Computed values

ordered La2Se0.75S2.25 (Pm) | LDA (remark: doubtful: it includes the strain energy of another functional's geometry) | ΔH_mix relative to La2S3 (Pnma) and La2Se3 (Pnma): 3.120 meV atom⁻¹